First-principles data

Positive charge carriers (holes) in rhombohedral GeSb2Se4 [R-3m, #166] was studied in HSE06 + spin-orbit coupling, where its (PF/τ)_max (900 K) equals 78 ×10¹⁰ W/(m K² s).
Within r2SCAN with HSE06's shift, glassy Sb59Te10Se31 (at.%) (remark: a learned potential made the glass; this method failed a lab check: Tauc gap, between like materials) is found to have a computed Tauc optical gap of 0.560 eV.
tetragonal V4WFe5 [P4/mmm, #123] was studied in r2SCAN + spin-orbit coupling, where its orbital moment of W for c-axis magnetisation equals 0.070 μB and its orbital moment per W atom (M ∥ a) equals 0.076 μB.
Ba2TaO4 [C2/m] was studied in r2SCAN+rVV10, where its 5p orbital population per Ba atom (occupied states) equals 5.9, its Ba 5p-band center vs. E_F (occupied states) equals -14.80 eV, its 5d orbital population per Ta atom (occupied states) equals 2.5, its Ta 5d-band center vs. E_F (occupied states) equals -7.05 eV, its 2p orbital population per O atom (occupied states) equals 5.0 and its O 2p-band center vs. E_F (occupied states) equals -5.73 eV.
TaP(001) [I4_1md] on ScN(100) [Fm-3m] was studied in r2SCAN+rVV10, where its interface dipole equals 1.01 eV.
Within r2SCAN, Ru2P on InGaP2(110) is found to have an interfacial energy σ of 0.56 J/m².
Interstitial Sn in SrSn(PO4)2 [C2/c] (in the growth that favours it most) was studied in r2SCAN with HSE06 band edges (remark: further charges may be stable), where its formation energy (charge +1, Fermi level at VBM) equals -0.01 eV.
monoclinic FeCo2Pt6 [C2/m, #12] was studied in r2SCAN + spin-orbit coupling, where its orbital moment per Fe atom for M ∥ [1 0 −0.23] equals 0.061 μB, its orbital moment per Co atom for M ∥ [1 0 −0.23] equals 0.062 μB, its orbital moment per Fe atom for M ∥ [0.47 0 1] equals 0.070 μB and its orbital moment per Co atom for M ∥ [0.47 0 1] equals 0.058 μB.
orthorhombic SrYAgTe2S [Cmcm, #63] was studied in HSE06 + spin-orbit coupling, where its electrical conductivity per relaxation time σ/τ of the undoped material at 600 K equals 5.3e-06 ×10¹⁸ per Ω m s.
Within r2SCAN with HSE06 band edges, cubic Ba2TmNbO6 [Fm-3m, #225] (remark: only lower bounds) is found to have a p-type doping limit above the VBM of 1.20 eV and an E_C − E_F at the n-type dopability limit of -0.15 eV.
Within HSE06, monoclinic Cu2O2F [C2/c, #15] is found to have a magnitude of the largest Cu magnetic moment within atomic spheres of 0.67 μB.
Within r2SCAN+rVV10 with HSE06 band edges, Bi2O2Te(103) [I4/mmm] on a CdZnTe2(112) [P-4m2] [zincblende (110)] substrate is found to have a CBM of Bi2O2Te relative to CdZnTe2 of -1.40 eV.